HSE06 run on (001)Si/SiO2 structure (model no. 4), Si atom (bonded to 4 O at 1.58 to 1.83 Å; 0.0 Å from the defect's centre; 4.3 Å into the amorphous SiO2 from the interface) at a Si dangling bond (backed by three O) (charge +1; 4.3 Å into the amorphous SiO2 from the interface) in a stack (remark: one small model of the interface) finished: intrinsic-atomic-orbital (IAO) charge of Si (ground state) = 1.85 e
HSE06 run on HfO2/SiO2 on a (001)-oriented silicon substrate, Si atom (bonded to 3 O at 1.63 to 1.66 Å and 1 Si at 2.39 Å; 1.3 Å from the defect's centre; 2.5 Å into the amorphous SiO2 from the Si/SiO2 interface at the channel's lower face) at an O vacancy (charge 0; 2.2 Å into the amorphous SiO2 from the Si/SiO2 interface at the channel's lower face) in a stack (remark: one small model of the interface) finished: intrinsic-atomic-orbital (IAO) charge of Si (ground state) = 1.34 e
HSE06 run on 4H-SiC with a nitrided SiO2 dielectric on its polar faces, Si atom (bonded to 3 O at 1.61 to 1.65 Å and 1 Si at 2.53 Å; 1.4 Å from the defect's centre; 4.7 Å into the amorphous SiO2 from the interface at the Si face (0001) of 4H-SiC) at an O vacancy (charge 0; 5.4 Å into the amorphous SiO2 from the interface at the Si face (0001) of 4H-SiC) in a stack (remark: one small model of the interface) finished: intrinsic-atomic-orbital (IAO) charge of Si (ground state) = 1.38 e